- half-Heusler GdPdBi: HSEsol μ_spin(Gd) 7.06 μB
- C15 GdPt2: r2SCANh μ_spin(Gd) 7.13 μB
- Ba3Gd2P4S16 [Pbcn]: r2SCAN+D4 μ_spin(Gd) 6.97 μB
- BaGd2ZnO5 [Pnma]: r2SCAN+D3 μ_spin(Gd) 6.86 μB
- Gd-211 (BaGd2CuO5): PBE+D3 μ_spin(Gd) 6.80 μB, μ_spin(Cu) 0.54 μB
- GdRh2 [Fd-3m]: PBE0 μ_spin(Gd) 7.10 μB
- GdRh2Si2 [I4/mmm]: BLYP μ_spin(Gd) 6.98 μB
- Gd5Si3 [P63/mcm]: HSEsol μ_spin(Gd) 7.30 μB
- GdPt [Pnma]: r2SCAN μ_spin(Gd) 7.07 μB
- CsGdCdSe3 [Cmcm]: B3LYP μ_spin(Gd) 7.00 μB
- Ba2GdInTe5 [Cmc21]: revPBE+D3 μ_spin(Gd) 6.91 μB
- GdC2 [I4/mmm]: PBEsol μ_spin(Gd) 6.80 μB
- GdIn3 [Pm-3m]: r2SCAN+rVV10 μ_spin(Gd) 7.22 μB
- GdAg2 [I4/mmm]: r2SCAN+D4 μ_spin(Gd) 7.14 μB
- Ca4GdO(BO3)3 [Cm]: AM05 μ_spin(Gd) 6.77 μB
- GdScS3 [Pnma]: LDA μ_spin(Gd) 6.86 μB